Simulation summary

Compound	Symmetry	Case	Functional	Remark	Result
tetragonal (P42/nmc) HfO2 with La on 6.25% of the cation sites and Ta on 6.25% of the cation sites	-	clamped to the polar phase's (001) plane at 0% biaxial strain, in its own lowest orientation, one quasi-random Hf28La2Ta2O64 cell	DFT-LDA	not checked against measurements; the tetragonal cell is distorted, and is tetragonal only on average	average ion-clamped dielectric constant ε∞ 5.18
dinickel silicide	Pnma	hop of a host Ni atom into an adjacent Ni vacancy, Ni(4c) → Ni(4c), d = 2.56 Å, jump vector (-0.13, 0, -0.35) in units of a, b, c, nearest neighbor Si at 2.32 Å from the initial site and 2.29 Å from the final site	PBEsol + a wind-force scattering model	the same calculation in r2SCAN missed its lab check; its sign is often wrong in transition metals	electron-wind parameter K = ρZ_wind for I ∥ jump vector, counted negative when the wind drives the atom along the electron flow -230 μΩ cm